phonons alone in r2SCAN, at 300 K run on orthorhombic TiBeSi (Imma), spin-orbit: if heavy finished: intrinsic (phonon-limited) resistivity ρ at 300 K = 21.75 uOhm cm, electron MFP at 300 K (r²SCAN, incl. SOC correction if any) = 17.3 nm
isotropic Eliashberg theory in PBEsol run on trigonal LuSc3Mo4C8 (P-3m1) finished: isotropic Migdal–Eliashberg critical temperature = 28.6 K